First-principles data

Within MS0, HfNb2Al (space group P4/mmm) is found to have a cell volume per atom of 18 Å³/atom.
GaSbO4 (gallium antimonate) (space group No. 216) was studied in HSE06, where its enthalpy of formation equals -1.4 eV atom⁻¹.
Br5Ca2CdI (space group No. 8) (+2.4% [010] uniaxial strain, lateral dimensions fixed) was studied in r2SCANh+SOC, where its calculated band gap E_g equals 3.7 eV.
Within PBEsol, Sc2C (discandium carbide) (space group No. 194) is found to have a ρ_0λ along c of 134.5 10⁻¹⁶ Ω m² and an energy per atom referenced to the R-3m structure of 47.05 meV atom⁻¹.
CoMn2Zn (space group No. 99) (pressurized to 2.5 GPa) was studied in LAK, where its magnetic moment equals 2.2 μB/atom.
Rh3Hg2Sb (space group P-3m1) was studied in LDA, where its mean density of states in a window of roughly ±0.2 eV centred on E_F equals 0.737 states/eV per atom.
Al2As2InSb (space group No. 156) was studied in PBEsol (remark: doubtful: the gap is so narrow that the bands may be inverted), where its harmonic average of the effective mass of holes over crystal directions equals 0.111 m0.
Within PBEsol, ZnAl2Se4 (zinc aluminum selenide) (space group No. 111) (uniaxial strain ∥ [110]: +1.5%) is found to have an E_strain of 1.306 meV atom⁻¹ and a uniaxial stress σ (positive in tension) of 1.223 GPa.
Br4Cs2F2GeSn (space group No. 6) was studied in vdW-DF2, where its cell volume per atom equals 34 Å³/atom.
Within SevenNet-0 (machine-learned potential), As2BaO8Ti (space group No. 147) is found to have a G_VRH of 25.75 GPa, a Hill-averaged Young's modulus of 63.81 GPa, a c11 of 79.53 GPa, a c12 of 13.06 GPa, a c13 of 29.59 GPa and a c33 of 62.98 GPa.
Within r2SCAN, GeNi2Pd2Si (space group No. 99) is found to have a cell volume per atom of 13 Å³/atom.
GeHfSe8Si2 (space group No. 35) was studied in HSE06, where its calculated band gap E_g equals 0.0 eV.